DFT results

| formula | case | theory | remark | result |
|---|---|---|---|---|
| gas-phase dissociative electron attachment e⁻ + Mo(NCMe) → Mo⁻ + MeCN | NCMe: acetonitrile | B2GP-PLYP-D3(BJ)//ωB97X-D3(BJ) | not checked against measurements | thermochemical threshold at 0 K 0.16 eV |
| amorphous In-Ga-Zn oxide (In:Ga:Zn = 2:2:1) | In atom (bonded to 7 O; 3.27 Å from the defect) at interstitial H (charge -1; as a hydroxyl; nearest metals Zn at 2.6 Å, In at 2.7 Å, In at 2.8 Å, In at 3.0 Å and Ga at 3.2 Å) | r²SCAN | not checked against measurements; a learned potential made the glass; metals trap two of the electrons, and in HSE06 such forms are almost never as stable as charge +1; includes a lasting rearrangement of the glass; without the cell's charged background, about 0.2 eV higher per unit of positive charge; with the core hole its sign may differ | In 1s XPS binding energy shift (initial-state approximation) referenced to the mean of all In sites in the defect-free film -0.06 eV; initial-state indium 1s core-electron binding energy minus that of the same atom without the defect 0.05 eV |
| hydroxylated monoclinic ZrO<sub>2</sub> (-111) surface with a bridging OH density of 4.5 nm⁻² | reaction Ru(tmm)(CO)3 → Ru(tmm)(CO)2* + CO (Ru(tmm)(CO)3 = tricarbonyl(trimethylenemethane)ruthenium) at a full inhibitor layer of butanethiol (bound by BuSH + OH* → C4H9S* + H2O; 3.0 per nm²), less one molecule per cell,, 1.33 nm² surface unit cell, gas-phase pressure of 10 Pa | transition-state theory on HSE06-D3(BJ)//r2SCAN+rVV10 | not checked against measurements; from a constrained structure, not a true saddle; the constraint may raise the top; with estimated vibrations | log10[k(250 °C)/s⁻¹] for the adsorbed precursor state reacting -5.4 |
| amorphous SiO2 with 4.1 OH per nm² | reaction C2H5O* + H2O → EtOH + OH* at a full inhibitor layer of ethanol (bound by EtOH + OH* → C2H5O* + H2O; 3.4 per nm²), 1.45 nm² cell, gas at 10 Pa | transition-state theory on rev-vdW-DF2//r2SCAN+rVV10 | r2SCAN+rVV10 missed its lab check on layers' densities and losses; a lower path may exist; one patch of a glass that a learned potential made; the slab has a lower form | common logarithm of the net per-site reaction rate in s⁻¹ at 150 °C, competition from other reactions ignored -10.6; common logarithm of the net per-site reaction rate in s⁻¹ at 250 °C, competition from other reactions ignored -8.4; common logarithm of the net per-site reaction rate in s⁻¹ at 350 °C, competition from other reactions ignored -6.9; common logarithm of the net per-site reaction rate in s⁻¹ at 450 °C, competition from other reactions ignored -5.8 |
| gaseous IrCl2I | - | ωB97M-V//ωB97X-D3(BJ) | - | GS spin multiplicity 3 |
| zinc-blende Ge<sub>0.5</sub>Si<sub>0.5</sub> | Cu<sub>Si</sub> defect | DD-RSH-CAM | - | shortest Cu–Ge bond length, q = -2 2.29 angstrom; off-center displacement of Cu (charge state -2) 0.02 angstrom |
| amorphous indium gallium zinc oxide with an atomic ratio of In:Ga:Zn = 4:2:3 | O atom (bonded to 1 In, 1 Ga and 1 Zn at 1.84 to 2.09 Å), pristine structure from quench run 2 | r2SCAN with semicore states | such values missed their lab check; a learned potential made the glass | oxygen-17 quadrupolar coupling C_Q 5.40 MHz |
| gas-phase reaction GaMe2(OiPr) → GaHMe2 + Me2CO | - | transition-state theory on PBE0-D3(BJ) | not checked against measurements; the saddle lies below the separated products | common logarithm of the unimolecular rate coefficient in the high-pressure limit (s⁻¹), 200 °C 0.0; common logarithm of the unimolecular rate coefficient in the high-pressure limit (s⁻¹), 300 °C 2.3; common logarithm of the unimolecular rate coefficient in the high-pressure limit (s⁻¹), 400 °C 3.9 |
| one Nb atom on free-standing pristine monolayer 1T-SnS2 | - | HSE06+rVV10 on r2SCAN+rVV10 geometries | the same calculation in r2SCAN+rVV10 missed its lab check; may not be converged | maximum binding energy over all sites, relative to the free atom (positive = bound) 7.42 eV; ΔE<sub>TS</sub> for atom permeation, referenced to the gas-phase atom -3.69 eV |
| Al(C2H5)3 adsorbed on Al-terminated θ-CuAl2(001) precovered with 1.1 acac per nm² | 1.83 nm² cell, acac: acetylacetonate | RPBE//rev-vdW-DF2 | the same calculation in rev-vdW-DF2 missed its lab check on clean surfaces; the surface itself rearranges; it may split as it lands | energy of adsorption (negative = exothermic) -0.02 eV |
| sapphire (Al<sub>2</sub>O<sub>3</sub>) | C<sub>Al</sub> defect, charge +3, spin 1, about C1 symmetry, nucleus: Al with 6 O at 1.83 to 1.99 Å, 1.88 Å from the atom with the most spin | HSE | - | aluminum-27 nuclear quadrupole coupling eQV_zz/h -2.23 MHz; asymmetry parameter of the electric-field-gradient (EFG) tensor 0.76; atomic spin population (Voronoi partitioning) -0.009 electrons; PAW-sphere s spin population of the atom -0.003 electrons; site-projected net spin of p character (PAW sphere) -0.005 electrons; d-orbital spin population in the atom's PAW sphere -0.002 electrons |
| amorphous indium gallium zinc oxide with an atomic ratio of In:Ga:Zn = 3:1:1 | In atom (bonded to 6 O; 3.74 Å from the defect) at an O vacancy holding one H (charge +1; as H on metal; the missing O was bonded to 2 In and 2 Zn; nearest metals Zn at 2.0 Å, In at 2.1 Å, In at 2.4 Å, Zn at 2.6 Å and Zn at 3.1 Å) | LAK on r2SCAN geometries | such values missed their lab check, which had only other elements; a learned potential made the glass | ¹¹⁵In C_Q -279 MHz |
| gas-phase dissociation TaF5(AsH3)⁺ (in loosely held pieces) → TaF5⁺ + AsH3 | - | ωB97M-V//ωB97X-D3(BJ) | not checked against measurements | D(0 K) 4.16 eV |
| O⁻ production by DEA to gas-phase Zr(O)H<sub>2</sub> with ZrH<sub>2</sub> as the neutral fragment | - | B2GP-PLYP-D3(BJ)//ωB97X-D3(BJ) | not checked against measurements | thermochemical threshold at 0 K 6.67 eV |
| SiHF<sub>2</sub>* on the Si-terminated RhSi(011) surface (MnP structure type, axes b < a < c) | - | rev-vdW-DF2 | this method missed its lab check | E<sub>form</sub> (ref. HF(g), SiH<sub>4</sub>(g), H<sub>2</sub>(g)) -3.65 eV |
| substitutionally doped 2H-WSe<sub>2</sub> (P63/mmc, Ta on W, site fraction 12.5%, N_Ta = 2.0×10²¹ cm⁻³) | ordered uncharged dopants in a bulk layered crystal, r2SCAN+rVV10-optimized lattice of the undoped material, spin-orbit effects ignored | HSE06 on r2SCAN+rVV10 geometries | not checked against measurements | valence-band shift ΔE<sub>v</sub> relative to the undoped crystal, aligned at the host cores 0.273 eV; spectral weight P<sub>Km</sub>(k) of the valence band edge state 91 %; proportion of the VBM wavefunction residing on Ta 10 %; valence band edge spin splitting (minority minus majority) 0.152 eV; host-core-aligned shift of the conduction band minimum (CBM) with doping 0.103 eV; unfolded spectral weight of the conduction band minimum 95 % |